Calculated properties

Within r²SCAN, a (10-1) slab of Nd4Rh2Hg5 (P2/m, monoclinic) is found to have an E_vac − EF of 3.87 eV.
Within DD-r2SCANH with spin-orbit coupling, Hf3SnO8 (P1, triclinic) is found to have an excess of the smallest direct bandgap over the fundamental bandgap at the DD-r2SCANH level of 0.03 eV.
Within r2SCAN+rVV10, harmonic, SrPtGe (P213, cubic) is found to have a min. cell-doubling phonon freq. (r2SCAN, imaginary as negative) of 39 cm-1, a highest zone-centre mode frequency from r²SCAN, neglecting LO–TO splitting of 257 cm-1, a lowest Γ-point optical phonon frequency (r2SCAN, negative if imaginary) of 46 cm-1, a ⟨ωph⟩ (r2SCAN) of 130 cm-1, a r2SCAN ZPE of 24.2 meV atom⁻¹ and an upper bound of the lowest-frequency phonon gap divided by its lower bound (r²SCAN including dispersion interactions, 1 without a gap) of 1.63.
Within a photodiode's simulation (drift-diffusion, with HSE06's gap and AMSET on r2SCAN's bands), Ba3Sb2S7 (C2/c) (wavelength: 200, thickness: 2000, diameter: 50, bias: 3, gap: HSE06, bands: semilocal) is found to have a photodiode 3 dB bandwidth of 0.27 GHz, a photodiode quantum efficiency (QE) at 200 nm of 100 %, a η × f_3dB of 0.27 GHz and a saturation photocurrent per unit area of 15.5 A/cm².
Within r²SCAN, PbGa2O4 (Ama2, orthorhombic) is found to have a shear modulus G of 34 GPa and a Young's modulus of 87 GPa.
A (001) slab of Cu4MnS4 (I-42m, tetragonal) was studied in r²SCAN, where its E_vac − EF equals 5.86 eV.
Within HSE06, C4H7AsO2S2 (P212121, orthorhombic) is found to have a computed bandgap of 4.58 eV.
Mg2RhGe (P63/mmc) was studied in r²SCAN, where its net magnetization equals 0.00 μ_B/atom.